Computed values

TPSS predicts that Mg6LaTi (space group P4/mmm) (remark: not the ground state) has a density of states within about 0.2 eV of the Fermi level of 0.556 states/eV per atom, a spin polarisation near the Fermi level of 3.09 % and a largest spin moment on one atom of 1.053 μB. DFT (r2SCAN) predicts that MgLaCuP2 (space group P3m1) has a density of 4.649 g/cm³, a mean distance to the nearest neighbour of 2.580 Å, a lattice constant a of 4.147 Å, a lattice constant c of 6.924 Å and a mean distance from the La site to its 12 nearest neighbours of 3.257 Å. DFT (r2SCAN) gives diamond (carbon) (-1.2% [111] uniaxial strain) (remark: without LO-TO splitting) a highest zone-center phonon frequency of 1361 cm-1. In the lab, unstrained C (diamond, Fd-3m) shows a highest zone-centre phonon of 1332 cm⁻¹ (single crystal, Raman). r2SCAN+D3(BJ) gives Cs₂SeI₄ (space group I4/mmm) (+1.2% (001) biaxial strain) a volume of 51.3 Å³/atom. DFT-LDA predicts that Rb4SeTe (space group R-3m) (-3.6% biaxial strain in the (11-20) plane, other dimensions held) has an energy relative to the unstrained cell of 14.98 meV/atom and a mean in-plane stress, positive in tension of -1.665 GPa. DFT (r2SCAN) gives Pt5Se6Te4 (space group P3m1) (at 0.5 GPa) a density of states within about 0.4 eV of the Fermi level of 0.306 states/eV per atom. hybrid DFT (HSE06) predicts that VWRhNi (space group Pmmm) has a transverse speed of sound in a polycrystal of 3.181 km/s and an elastic Debye temperature of 449.7 K. r2SCAN+D3(BJ) predicts that GaBiIn2S6 (space group Cm) has a mean distance from Bi to its 6 nearest neighbours of 2.801 Å and a mean distance from Ga to its 6 nearest neighbours of 2.522 Å. PET-MAD-S 1.6 (machine-learned potential) gives RhPt2Zn (space group P4/mmm) a formation energy of -0.32 eV/atom. hybrid DFT (HSE06) gives NaAgFeBr4 (space group P2/m) a formation energy of -1.10 eV/atom. PET-OMAD-S (machine-learned potential) predicts that Ba2P (space group Fm-3m) has a longitudinal speed of sound in a polycrystal of 3.493 km/s, a transverse speed of sound in a polycrystal of 1.869 km/s and an elastic Debye temperature of 187.8 K. rVV10 gives SnSeS (space group P2/m) (remark: without LO-TO splitting) a highest zone-center phonon frequency of 281 cm-1. DFT (PBEsol) predicts that Ti₄RuPd (space group P4/mmm) (remark: without LO-TO splitting) has a highest zone-center phonon frequency of 330 cm-1. DFT (r2SCAN) predicts that Rb2SnCl6 (space group P-3m1) has a mean electron effective mass of 0.67 m_e. DFT (r2SCAN) predicts that Ca₂SSe (space group R-3m) (+0.75% (0001) biaxial strain) has a lattice constant a of 4.147 Å, a lattice constant c of 20.08 Å, a density of 3.184 g/cm³, a mean distance to the nearest neighbour of 2.905 Å, a shortest distance from Ca to its first shell of neighbours of 2.888 Å and a longest distance from Ca to its first shell of neighbours of 2.955 Å. DFT (r2SCAN) predicts that TaNb5N6 (space group P-62m) has a resistivity from phonons at 300 K (in the basal plane) of 25.30 μΩ cm, a resistivity from phonons at 300 K (along c) of 17.68 μΩ cm, an electron-phonon coupling constant λ of 0.185 and an electrons' mean free path at 300 K of 13.34 nm.